Formula & Symmetry & System & Theory & Remark & Result & lab value \\
\hline
Hg$_{2}$Cd$_{4}$STe$_{5}$ & P3m1 & -1% axial strain in the [0001] direction & LDA & - & strain energy 0.569 meV per atom; stress along the uniaxial loading direction (positive for tension) -0.568 GPa & - \\
rocksalt sodium fluoride & - & - & MACE-MPA-0+D3(BJ) (machine-learned potential) & - & bulk modulus K 34 GPa & bulk modulus 46.7 GPa (villiaumite, isothermal, static compression) \\
Zn$_{4}$Mg$_{3}$O$_{7}$ & R3m & -1% equibiaxial strain in (11$\bar{2}$0) & PBE & - & lattice strain perpendicular to the (11$\bar{2}$0) planes 0.869 % & - \\
SrPbSn2O6 & I-42m & - & PBE & - & average volume per atom 13.9 Å3/atom & - \\
Mn$_{2}$SrBaO$_{6}$ & P$\bar{6}$m2 & ferromagnetic order & PBE & - & average volume per atom 13.5 Å3/atom & - \\
ZrLu & Cm & -2.4% axial strain in the [010] direction & PBEsol & - & length of lattice vector a 11.99 Å; cell parameter along the b axis 3.215 Å; lattice parameter c 11.53 Å; density 9.105 g cm⁻³; average nearest-neighbor distance 3.156 Å; minimum first-shell distance around Zr 3.132 Å & - \\
TiNbS$_{4}$ & P$\bar{3}$m1 & - & r2SCAN+D3(BJ) & - & average volume per atom 19.1 Å3/atom & - \\
zirconium dioxide & I4$_{1}$/amd & lattice fixed to that of TiO$_{2}$ & PBEsol & doubtful & hole effective mass (harmonic mean over directions) 0.925 m₀ & - \\
HfTa3C4 & Pm-3m & +3% biaxial strain in the (111) plane & PBE & - & length of lattice vector a 4.575 Å; density 13.36 g cm⁻³; average nearest-neighbor distance 2.288 Å; minimum first-shell distance around Hf 2.288 Å; maximum distance from Hf to its first-shell neighbors 2.288 Å; lattice strain perpendicular to the (111) planes -1.951 % & - \\
GaBN$_{2}$ & P$\bar{6}$m2 & - & SCAN & doubtful & hole effective mass (harmonic mean over directions) 0.503 m₀ & - \\
TiMoSeS & P3m1 & +1.5% uniaxial strain along [11-20] & PBEsol & - & length of lattice vector a 3.260 Å; lattice parameter c 6.574 Å; density 6.927 g cm⁻³; average nearest-neighbor distance 2.458 Å; minimum first-shell distance around Mo 2.440 Å; maximum distance from Mo to its first-shell neighbors 2.607 Å & - \\
ZnMg$_{2}$O$_{3}$ & P$\bar{3}$m1 & - & GW (G0W0 from PBE) & - & calculated band-gap energy 4.85 eV & - \\
zinc metastannate & R32 & - & r2SCAN & - & average volume per atom 11.4 Å3/atom & - \\
NbTi$_{7}$N$_{8}$ & C2/m & - & PBEsol & - & average volume per atom 9.5 Å3/atom & - \\
BaSrZr2O6 & P4/mmm & - & PET-OMat-S (machine-learned potential) & - & energy relative to the ordered Amm2 structure 2.150 meV per atom & - \\
Al$_{4}$CoRhNb$_{2}$ & R$\bar{3}$m & at a pressure of 12 GPa & CHGNet 0.3.0 (machine-learned potential) & - & average volume per atom 13.9 Å3/atom & - \\